Simulation summary

At the ωB97M-V/SMD//B3LYP-D4 level, TS2 (aqueous Si–O cleavage by OH⁻, SiF3-OSiH3 cluster model of SiO2) (no further explicit waters, etchant at 1 mol/L, associative path; at this point: Si-O breaks and H transfer) shows a WBI of the Si–O bond to the leaving group of 0.13, an IAO charge on the central Si atom of 2.09 e and a partial charge on the leaving oxygen from intrinsic atomic orbital analysis of -1.12 e.

According to ωB97M-V/SMD//B3LYP-D4, the first transition state in the aqueous cleavage of the Si-O bond of Si-OH at a corner of the cage Si4O6, whose other corners bear H (a cluster model of SiO2) by H3PO4 (3 further explicit waters, etchant at 1 mol/L, associative path; at this point: Si-O forms) has a Wiberg bond index of the forming Si–O bond of 0.21.

According to ωB97M-V/SMD//B3LYP-D4, the second transition state in the aqueous cleavage of the Si-O bond of Si(CH3)2(OH)-OSiH3 (a cluster model of a low-k organosilicate) by OH⁻ with N(CH3)4⁺ (3 further explicit waters, etchant at 1 mol/L, its parts already together, associative path; at this point: Si-O breaks) has a WBI of the Si–O bond to the leaving group of 0.22, an IAO charge on the central Si atom of 1.66 e and a partial charge on the leaving oxygen from intrinsic atomic orbital analysis of -1.06 e.

According to ωB97M-V/SMD//B3LYP-D4, the second transition state in the aqueous cleavage of the Si-O bond of Si(OH)2-O in the ring Si(OH)2O(SiH2O)3 (a cluster model of SiO2) by HF (3 further explicit waters, etchant at 1 mol/L, associative path; at this point: H transfer) has a WBI of the Si–O bond to the leaving group of 0.65 and a partial charge on the leaving oxygen from intrinsic atomic orbital analysis of -1.01 e.

At the ωB97M-V/SMD//B3LYP-D4 level, the second transition state in the aqueous cleavage of the Si-O bond of SiF3-OSi(OH)3 (a cluster model of SiO2) by HF (6 further explicit waters, etchant at 1 mol/L, associative path; at this point: Si-O forms) shows a WBI of the Si–O bond to the leaving group of 0.64, an IAO charge on the central Si atom of 2.03 e, a partial charge on the leaving oxygen from intrinsic atomic orbital analysis of -1.03 e and a Wiberg bond index of the forming Si–O bond of 0.08.

According to ωB97M-V/SMD//B3LYP-D4, the 2nd intermediate of Si-O scission in SiO2 wet etching (etchant HF, water solvent, cluster model Si(OH)F2-OSiH3) (2 further explicit waters, etchant at 1 mol/L, associative path; at this point: adduct) has a WBI of the Si–O bond to the leaving group of 0.42, an IAO charge on the central Si atom of 2.03 e and a partial charge on the leaving oxygen from intrinsic atomic orbital analysis of -0.86 e.

According to ωB97M-V/SMD//B3LYP-D4, the first transition state in the aqueous cleavage of the Si-O bond of SiF3-OAl(OH)2(H2O) (a cluster model of a silicate of Al) by water (helped by H3PO4) (3 further explicit waters, etchant at 1 mol/L, associative path; at this point: Si-O forms and H transfer) has a WBI of the Si–O bond to the leaving group of 0.90, an IAO charge on the central Si atom of 2.03 e, a partial charge on the leaving oxygen from intrinsic atomic orbital analysis of -1.06 e and a Wiberg bond index of the forming Si–O bond of 0.24.

At the ωB97M-V/SMD//B3LYP-D4 level, transition state 3 of H3O⁺-promoted hydrolytic cleavage of the Si-O bond in the SiO2 model cluster SiF3-OSiH3, aqueous (1 further explicit water, etchant at 1 mol/L, associative path; at this point: Si-O breaks) shows a WBI of the Si–O bond to the leaving group of 0.21, an IAO charge on the central Si atom of 2.10 e and a partial charge on the leaving oxygen from intrinsic atomic orbital analysis of -0.85 e.

At the ωB97M-V/SMD//B3LYP-D4 level, the intermediate in the aqueous cleavage of the Si-O bond of Si(OSiH3)F2-OSiH3 (a cluster model of SiO2) by H3PO4 (1 further explicit water, etchant at 1 mol/L, associative path; at this point: adduct) shows a WBI of the Si–O bond to the leaving group of 0.68, an IAO charge on the central Si atom of 1.97 e and a partial charge on the leaving oxygen from intrinsic atomic orbital analysis of -1.00 e.

At the ωB97M-V/SMD//B3LYP-D4 level, the first intermediate in the aqueous cleavage of the Si-O bond of Si(C(CH3)3)(OH)2-OSiH3 (a cluster model of a low-k film or a silane's monolayer) by HF with H3O⁺ (3 further explicit waters, etchant at 1 mol/L, its parts already together, associative path; at this point: adduct) shows a WBI of the Si–O bond to the leaving group of 0.71, an IAO charge on the central Si atom of 1.79 e, a partial charge on the leaving oxygen from intrinsic atomic orbital analysis of -1.01 e and a Wiberg bond index (WBI) for the new Si-F bond of 0.50.